DFT results

Task: estimate the r2SCAN ΔSCF on r2SCAN+rVV10 geometries result for a surface Zr atom (bonded to 6 O and H; 0.9 Å below the adsorbate-free surface's top heavy atom) beside intact adsorbed SiH2(NEt2)2 on pristine monoclinic ZrO$_{2}$($\bar{1}$11) (coverage 0.75 per nm²) (remark: its lab check passed, but had no case like this; less sure for a transition metal in a compound).
Answer: Zr 3d5/2 binding energy shift relative to the substrate peak -0.31 eV, initial-state contribution to the Zr 3d5/2 core-level shift relative to the substrate peak -0.36 eV and Zr 3d5/2 core-level shift from the substrate line (final-state part only) 0.05 eV